Simulation summary

Calculations on the band of the bend of SiH bonded to three Si (4 modes per cell) at the reacting site before the step Cl* + H* → HCl(g) (at two bonded surface atoms (Ge-Cl and Ge-H)) on Si(110) surface with all other sites capped by H (in-plane cell area of 1.3 nm²) with PBEsol yield a harmonic wavenumber (intensity-weighted mean) of 585 cm-1.

With HSE06, we obtain for the P-P pair ($\mathrm{P_{Si}}$–$\mathrm{P_{Si}}$) in low quartz (O$_{2}$Si) (charge +1, spin 1/2, about C1 symmetry, nucleus: O with 1 P at 1.55 Å and 1 Si at 1.67 Å, 4.24 Å from the atom with the most spin) (remark: this charge is never the stable one) a principal ¹⁷O hyperfine value (smallest in size) of -2.72 MHz, a principal ¹⁷O hyperfine value (middle in size) of -2.88 MHz, a principal ¹⁷O hyperfine value (largest in size) of -11.9 MHz and a core-polarization part of the isotropic ¹⁷O hyperfine coupling of 2.29 MHz.

With r2SCAN, we obtain for an O atom (bonded to 2 In, 1 Ga and 1 Zn; 3.33 Å from the defect) at interstitial H (charge -1; as a hydroxyl; nearest metals Ga at 2.6 Å, Zn at 2.6 Å, Zn at 2.8 Å, In at 2.9 Å and In at 3.1 Å) in amorphous InGaZnO$_{4}$ (a-InGaZnO$_{4}$) (remark: such values missed their lab check; a learned potential made the glass; metals trap two of the electrons, and in HSE06 such forms are almost never as stable as charge +1) a quadrupole coupling C_Q of ¹⁷O of 3.21 MHz and a field-gradient asymmetry η of 0.87.

With r2SCAN, we obtain for a recoiling Ge atom in Ge in Fd-3m (bonded to 4 Ge, 144-atom cell at 0 K, kicked along [-1 -0.48 0.9], 16° from pointing at a bonded neighbour, on a line that passes 0.7 Å from the Ge atom 2.4 Å ahead, one trajectory after a recoil of 13.1 eV) (remark: not checked against measurements) a potential energy over the perfect crystal's (at the trajectory's highest frame) of 11.43 eV.

With rev-vdW-DF2, we obtain for the CH$_{3}$CH$_{2}$CH$_{3}$ adsorbate on a Ni/Si-terminated NiSi(010) slab (bulk axes b < a < c) a zero-point energy change on adsorption of 0 eV, a net Bader charge on the adsorbate of -0.03 e, a work function change on adsorption (one adsorbate per 1.16 nm²) of -0.21 eV and a highest harmonic wavenumber of the adsorbate of 2996 cm-1.

Calculations on amorphous HfO$_{2}$ bearing 6.7 OH per nm², with adsorbed SnCl$_{4}$ (adsorbed as the whole molecule, 0.84 per square nanometre) with r2SCAN+rVV10 (remark: one small patch, and a learned potential made the glass) yield a shortest bond from adsorbate Cl to surface Hf of 2.77 Å, a shortest bond from adsorbate Sn to surface O of 2.11 Å, a shortest hydrogen bond (O-H···Cl, from the surface's H to the acceptor) of 2.21 Å and a largest change in Sn-Cl bond length on adsorption of 0.193 Å.

With harmonic transition-state theory on RPBE//rev-vdW-DF2, we obtain for the reaction RuCp2* → Ru(Cp)* + (Cp)* on Ru(0001) precovered with 1.3 (Cp) per nm² (in-plane cell area 1.59 nm²) (remark: DFT didn't follow the whole path; may be too fast, as any rise to the separated fragments isn't counted; the reactant is unbound in this method, so this means little) a log10 of the forward rate constant in s⁻¹ (200 °C) of -8.9, a log10 of the forward rate constant in s⁻¹ (300 °C) of -5.2 and a log10 of the forward rate constant in s⁻¹ (400 °C) of -2.5.

With PBEsol + a wind-force scattering model, we obtain for the migration of a substitutional Zr impurity atom into a neighboring V_Ag in Ag in #225 (jump vector (0, 0.5, 0.5) in fractional coordinates, jump length 2.9 Å) (remark: the same calculation in r2SCAN missed its lab check; may depend on the cell's size) an electron-wind coefficient K, the wind's effective charge times the resistivity (negative if pushed along the electron flow) (current along the jump) of -557 μΩ cm.

Calculations on Co segregant at the Ti-terminated Cu(111)/TiN(111) coincidence interface (most energetically favourable site, 1 impurity atom per 0.66 nm², cell matching 4:3, misorientation 30°, strain on TiN -2.4%/-2.4%) with r2SCAN (remark: an idealized interface, with no sites tried inside the TiN) yield a shortest Co-Cu distance from the solute of 2.40 Å, a shortest Co-Ti distance from the solute of 2.41 Å, a Bader charge of the Co solute of -0.20 e, a Hirshfeld magnetic moment of the Co solute of 1.67 μB and a Voronoi volume of the Co solute of 12.4 Å³.

With PBEsol ΔSCF on r2SCAN+rVV10 geometries, we obtain for an O atom (bonded to C and Al, and to Al of the surface) of intact adsorbed AlMe2(OiPr) on a-Al$_{2}$O$_{3}$ (7.2 OH/nm²) (surface coverage 0.90 nm⁻²) (remark: not checked against measurements; one small patch, and a learned potential made the glass; the surface is metastable, as it has a lower form; a bond of the surface opens) a core-level O 1s binding-energy shift (relative to O bonded to C and Al in gaseous AlMe2(OiPr)) of 0.23 eV.

With HSE06, we obtain for an O atom (bonded to 3 Hf at 2.02 to 2.35 Å; 5.9 Å into the amorphous HfO2 from the interface) in a stack of HfO2 on Ge(001) (remark: one small model of the interface) an intrinsic-atomic-orbital (IAO) charge of O (ground state) of -0.77 e.

Calculations on interstitial O in amorphous In-Zn-O with an In/Zn atomic ratio of 1/2 (at a site where it rests at charge 0 as a peroxide ion, with O bonded to Zn at 1.97 Å, In at 2.09 Å, and O bonded to Zn at 2.06 Å, Zn at 2.12 Å, Zn at 2.18 Å) with r2SCAN (remark: a learned potential made the glass; not checked against measurements, and a related check on crystals missed; one site in one model) yield a transition level above valence band (0/-2) of 0.62 eV.

With r2SCAN+rVV10, we obtain for polar orthorhombic (Pca21) ZrO2 with La on 6.25% of the cation sites, Ce on 3.12% of the cation sites and compensating vacancies on 1.56% of the O sites (stress-free, one quasi-random Zr29La2CeO63 cell, single domain, axis 1 the long one and 3 along the polarization as counted from fluorite) (remark: not checked against measurements) a piezoelectric constant d33 of -3.3 pm/V, a piezoelectric constant d31 of -1.2 pm/V, a piezoelectric constant d32 of -3.4 pm/V, a piezoelectric constant d15 of -2.7 pm/V, a piezoelectric constant d24 of 9.2 pm/V and a piezoelectric constant d33,f of a clamped film (along c) of -4.83 pm/V.

With PBEsol on rescaled r2SCAN geometries, we obtain for the substitutional S-S pair on Cu sites in Cu in #225 (108-atom host supercell) (remark: the same calculation in r2SCAN missed its lab check on indium's pairs in Cu and Ag; the two sharing one site, which wasn't tried, may be lower; the interaction reaches far, so further shells and periodic images may matter) a binding energy (of the most stable configuration found, positive if they attract) of 0.301 eV.

With r2SCAN, we obtain for a free-standing 1.95 nm thick (001) film of MoSi2 in I4/mmm (15 atomic layers, both faces Si-terminated and cut 1.29 Å above the next Mo layer, 300 K, current along [010], by projection on atomic spheres) a share of the ballistic conductance (layer 1 from the top, Si) of 8.6 %, a share of the ballistic conductance (layer 2 from the top, Mo) of 24.1 %, a share of the ballistic conductance (layer 3 from the top, Si) of 0.5 %, a share of the ballistic conductance (layer 4 from the top, Si) of 0.9 %, a share of the ballistic conductance (layer 5 from the top, Mo) of 10.4 % and a share of the ballistic conductance (layer 6 from the top, Si) of 0.5 %.

Calculations on interstitial Rh ($\mathrm{Rh_{i}}$) in β-N$_{4}$Si$_{3}$ (spin magnetic moments of 1 and 2 μB in charge states +2 and +1, respectively) with DD-r2SCAN yield a mass-weighted displacement ΔQ between the charge states (+2/+1) of 1.55 amu^½ Å and a largest displacement of an atom between the charge states (+2/+1) of 0.17 Å.

With rev-vdW-DF2, we obtain for CH$_{3}$CHCH$_{2}$* → CH$_{3}$CHCH* + H* on W(110) (remark: not checked against measurements) a reaction energy (each species adsorbed separately) of -0.68 eV.

With transition-state theory on rev-vdW-DF2//r2SCAN+rVV10, we obtain for bis(ethylcyclopentadienyl)ruthenium adsorbed on a full inhibitor layer of aniline (bound by aniline → C6H6N* + ½ H2; 4.5 per nm²) on bare TiN(100) surface (1.78 nm² supercell, gas pressure 10 Pa) (remark: not checked against measurements; with estimated vibrations) a log10 of the equilibrium fractional coverage by the intact molecule, ignoring reactions (250 °C) of -10.4.

With r2SCAN + Landauer transport, we obtain for P at the Σ5 (310)[001] symmetric tilt boundary in body-centred cubic Mo (interstitial solute, areal density 3.19 nm⁻²) (remark: this method missed its lab check on pure metals' clean boundaries; the solute changed the boundary's structure; may not be converged) a specific resistance added to the clean boundary's of 0.142 fΩ m², a specific resistance of 0.810 fΩ m², a mean electron reflection probability of 49.9 % and a Landauer conductance per area of 0.6152 ×10¹⁵ S/m².